First-principles data

HfZrPtS3Se3 (Cm) was studied in r2SCAN meta-GGA, where its optical absorption threshold at 10 per micron equals 1.542 eV, its optical reflectivity at a wavelength of 589 nm equals 40.00 %, its optical constant n at 589 nm equals 4.008, its optical constant n at 193 nm equals 1.967 and its imaginary part of the refractive index at 193 nm equals 1.755.
Within r2SCAN meta-GGA, Cd3MgS3Se (Amm2, No. 38) is found to have an optical absorption threshold at 10 per micron of 3.245 eV, an optical reflectivity at a wavelength of 589 nm of 18.66 %, an optical constant n at 589 nm of 2.498, an imaginary part of the refractive index at 589 nm of 0.219, an optical constant n at 193 nm of 2.144 and an imaginary part of the refractive index at 193 nm of 1.568.
Within r2SCAN meta-GGA, Sr8SnPbO12 (R-3) (+2% uniaxial strain along [11-20], other dimensions held) is found to have an optical absorption threshold at 10 per micron of 3.478 eV, an optical reflectivity at a wavelength of 589 nm of 11.75 %, an optical constant n at 589 nm of 2.043, an imaginary part of the refractive index at 589 nm of 0.000, an optical constant n at 193 nm of 1.967 and an imaginary part of the refractive index at 193 nm of 0.888.
Within M06-SX, Pb2LaNbO6 (C2/m, No. 12) is found to have an optical absorption threshold at 10 per micron of 4.437 eV, an optical reflectivity at a wavelength of 589 nm of 16.82 %, an optical constant n at 589 nm of 2.390, an imaginary part of the refractive index at 589 nm of 0.000, an optical constant n at 193 nm of 2.490 and an imaginary part of the refractive index at 193 nm of 1.553.
Within r2SCAN meta-GGA, Li2Ge2Te3 (C2/m, No. 12) is found to have an optical absorption threshold at 10 per micron of 1.240 eV, an optical reflectivity at a wavelength of 589 nm of 51.89 %, an optical constant n at 589 nm of 3.581, an imaginary part of the refractive index at 589 nm of 2.965, an optical constant n at 193 nm of 1.277 and an imaginary part of the refractive index at 193 nm of 1.611.
Within r2SCAN meta-GGA, K2SBr3F3 (Fmm2, No. 42) is found to have an optical absorption threshold at 10 per micron of 1.985 eV, an optical reflectivity at a wavelength of 589 nm of 30.80 %, an optical constant n at 589 nm of 3.009, an imaginary part of the refractive index at 589 nm of 1.150, an optical constant n at 193 nm of 1.709 and an imaginary part of the refractive index at 193 nm of 0.365.
Within DFT (PBEsol), CsRb2CdF5 (Immm, No. 71) is found to have an optical absorption threshold at 10 per micron of 5.836 eV, an optical reflectivity at a wavelength of 589 nm of 4.958 %, an optical constant n at 589 nm of 1.573, an imaginary part of the refractive index at 589 nm of 0.000, an optical constant n at 193 nm of 1.799 and an imaginary part of the refractive index at 193 nm of 0.347.
BaSrO4 (C2/m, No. 12) (at 8 GPa) was studied in HSE06 hybrid DFT, where its optical absorption threshold at 10 per micron equals 7.836 eV, its optical reflectivity at a wavelength of 589 nm equals 9.412 %, its optical constant n at 589 nm equals 1.885, its imaginary part of the refractive index at 589 nm equals 0.000, its optical constant n at 193 nm equals 2.089 and its imaginary part of the refractive index at 193 nm equals 0.043.
Within GW (G0W0 from HSE06), Al2SeSCl2 (Pm) (+1.2% uniaxial strain along [010]) is found to have an optical absorption threshold at 10 per micron of 6.630 eV, an optical reflectivity at a wavelength of 589 nm of 9.542 %, an optical constant n at 589 nm of 1.894, an imaginary part of the refractive index at 589 nm of 0.000, an optical constant n at 193 nm of 2.490 and an imaginary part of the refractive index at 193 nm of 0.057.
Within r2SCAN meta-GGA, chalcopyrite MgSiP2 (I-42d) (+1% uniaxial strain along [100], other dimensions held) is found to have an optical absorption threshold at 10 per micron of 3.073 eV, an optical reflectivity at a wavelength of 589 nm of 27.27 %, an optical constant n at 589 nm of 3.186, an imaginary part of the refractive index at 589 nm of 0.002, an optical constant n at 193 nm of 1.818 and an imaginary part of the refractive index at 193 nm of 2.488.
RhBiSe (P213) (at 6 GPa) was studied in B3PW91, where its optical absorption threshold at 10 per micron equals 1.746 eV, its optical reflectivity at a wavelength of 589 nm equals 52.59 %, its optical constant n at 589 nm equals 6.005, its imaginary part of the refractive index at 589 nm equals 1.262, its optical constant n at 193 nm equals 1.203 and its imaginary part of the refractive index at 193 nm equals 2.623.
Within DFT (PBEsol), Pb2Hf2ZrO8 (C2/m) (at 15 GPa) is found to have an optical absorption threshold at 10 per micron of 3.692 eV, an optical reflectivity at a wavelength of 589 nm of 17.97 %, an optical constant n at 589 nm of 2.472, an imaginary part of the refractive index at 589 nm of 0.000, an optical constant n at 193 nm of 2.541 and an imaginary part of the refractive index at 193 nm of 1.446.
Within AK13, ZnO (P3m1, No. 156) is found to have an optical absorption threshold at 10 per micron of 3.584 eV, an optical reflectivity at a wavelength of 589 nm of 12.15 %, an optical constant n at 589 nm of 2.040, an imaginary part of the refractive index at 589 nm of 0.216, an optical constant n at 193 nm of 1.896 and an imaginary part of the refractive index at 193 nm of 0.329. Experimentally, ZnO (P63mc) has a refractive index of 2.02.
MgPbP2 (I-42d, No. 122) (uniaxial strain ε = +1.6% along [001]) was studied in HSE06 hybrid DFT, where its optical absorption threshold at 10 per micron equals 2.005 eV, its optical reflectivity at a wavelength of 589 nm equals 37.39 %, its optical constant n at 589 nm equals 4.012, its imaginary part of the refractive index at 589 nm equals 0.714, its optical constant n at 193 nm equals 1.774 and its imaginary part of the refractive index at 193 nm equals 2.394.
Within DFT (PBEsol), beta-RbCuC2 is found to have an optical absorption threshold at 10 per micron of 2.112 eV, an optical reflectivity at a wavelength of 589 nm of 20.99 %, an optical constant n at 589 nm of 2.597, an imaginary part of the refractive index at 589 nm of 0.459, an optical constant n at 193 nm of 1.633 and an imaginary part of the refractive index at 193 nm of 0.505.
Within r2SCAN meta-GGA, K2RuH6 (P-3m1) is found to have an optical absorption threshold at 10 per micron of 1.825 eV, an optical reflectivity at a wavelength of 589 nm of 32.47 %, an optical constant n at 589 nm of 3.050, an imaginary part of the refractive index at 589 nm of 1.290, an optical constant n at 193 nm of 2.284 and an imaginary part of the refractive index at 193 nm of 1.503.
LaHfSbO6 (P312, No. 149) (+1% (11-20) biaxial strain, out-of-plane dimension fixed) was studied in MS1, where its optical absorption threshold at 10 per micron equals 4.638 eV, its optical reflectivity at a wavelength of 589 nm equals 11.42 %, its optical constant n at 589 nm equals 2.021, its imaginary part of the refractive index at 589 nm equals 0.000, its optical constant n at 193 nm equals 2.439 and its imaginary part of the refractive index at 193 nm equals 0.466.
LiLa2RuO6 (P2_1/c, No. 14) (+2.4% (001) biaxial strain, out-of-plane dimension fixed) was studied in DFT (PBEsol), where its optical absorption threshold at 10 per micron equals 1.905 eV, its optical reflectivity at a wavelength of 589 nm equals 32.17 %, its optical constant n at 589 nm equals 3.252, its imaginary part of the refractive index at 589 nm equals 1.047, its optical constant n at 193 nm equals 2.244 and its imaginary part of the refractive index at 193 nm equals 1.250.
Within r²SCAN50, NaCaP (F-43m, No. 216) is found to have an optical absorption threshold at 10 per micron of 5.028 eV, an optical reflectivity at a wavelength of 589 nm of 12.70 %, an optical constant n at 589 nm of 2.108, an imaginary part of the refractive index at 589 nm of 0.000, an optical constant n at 193 nm of 3.103 and an imaginary part of the refractive index at 193 nm of 1.199.
MgC2 (P42/mnm) (+1.6% biaxial strain in the (001) plane, other dimensions held) was studied in MS2, where its optical absorption threshold at 10 per micron equals 4.767 eV, its optical reflectivity at a wavelength of 589 nm equals 13.68 %, its optical constant n at 589 nm equals 2.174, its imaginary part of the refractive index at 589 nm equals 0.000, its optical constant n at 193 nm equals 2.357 and its imaginary part of the refractive index at 193 nm equals 1.945.
Within M06, MoO3-II (-0.5% isotropic strain within the (001) plane) is found to have an optical absorption threshold at 10 per micron of 5.169 eV, an optical reflectivity at a wavelength of 589 nm of 15.41 %, an optical constant n at 589 nm of 2.293, an imaginary part of the refractive index at 589 nm of 0.000, an optical constant n at 193 nm of 3.159 and an imaginary part of the refractive index at 193 nm of 1.351. When unstrained MoO3 (Pnma) is measured, the refractive index is 2.3.
Within r2SCAN meta-GGA, defect chalcopyrite MnGa2Se4 (uniaxial strain ε = +1% along [001]) is found to have an optical absorption threshold at 10 per micron of 2.871 eV, an optical reflectivity at a wavelength of 589 nm of 24.23 %, an optical constant n at 589 nm of 2.936, an imaginary part of the refractive index at 589 nm of 0.076, an optical constant n at 193 nm of 2.140 and an imaginary part of the refractive index at 193 nm of 1.836.
Within HSE06 hybrid DFT, In3Ga5P5As3 (Pmm2, No. 25) is found to have an optical absorption threshold at 10 per micron of 2.650 eV, an optical reflectivity at a wavelength of 589 nm of 31.49 %, an optical constant n at 589 nm of 3.536, an imaginary part of the refractive index at 589 nm of 0.266 and an imaginary part of the refractive index at 193 nm of 2.688.
Ba2MgSeO6 (Fm-3m) (-2.4% biaxial strain in the (001) plane) was studied in r2SCAN meta-GGA, where its optical absorption threshold at 10 per micron equals 6.424 eV, its optical reflectivity at a wavelength of 589 nm equals 13.72 %, its optical constant n at 589 nm equals 2.173, its imaginary part of the refractive index at 589 nm equals 0.078, its optical constant n at 193 nm equals 2.495 and its imaginary part of the refractive index at 193 nm equals 0.145.